| Crystal | Symmetry | Functional | ΔH_f [eV/atom] |
|---|---|---|---|
| Y₄ZrCu | P4/mmm, No. 123 | DFT (PBEsol) | -0.02 |